First-principles data

We ran rev-vdW-DF2 on a neutral Hf vacancy (next to 5 Ge, 5 Hf and 5 Ti) in Hf5Ti5Ge6 in Amm2 (32-atom cell, from the pure elements) (remark: doubtful: it includes the strain energy of another functional's geometry) and found that its formation energy E_f is 3.14 eV.

When a sheet of PtSeTe in P-3m1 (2 layers) is calculated with LDA, the near-Fermi-level density of states (DOS, window half-width ≈ 0.2 eV) is 0.346 states/eV per atom.